Simulation summary

## Fe/Ag(111) (single adatom, B step, triangular microfacet)
transition-state theory on PBEsol with r2SCAN+rVV10's prefactor results
remark: the same calculation in r2SCAN+rVV10 missed its lab check on barriers; only a scale, as the barrier is under 3 kT
rate per path of hopping on the terrace (25 °C): 1.6e+11 s⁻¹
rate per path of hopping on the terrace (100 °C): 2.7e+11 s⁻¹
rate per path of hopping on the terrace (250 °C): 4.9e+11 s⁻¹
rate per path of hopping on the terrace (400 °C): 6.7e+11 s⁻¹